DFT results

We ran scalar-relativistic r2SCAN on an isolated pair of neutral H and Mg atoms (lowest electronic state found, relative to the separate atoms) (remark: not checked against measurements) and found that its interaction energy at a separation of 0.05 Å is 2541.0 eV, its interaction energy at a separation of 0.07 Å is 1640.9 eV, its interaction energy at a separation of 0.1 Å is 997.4 eV, its interaction energy at a separation of 0.125 Å is 710.5 eV, its interaction energy at a separation of 0.15 Å is 526.8 eV and its interaction energy at a separation of 0.2 Å is 312.6 eV.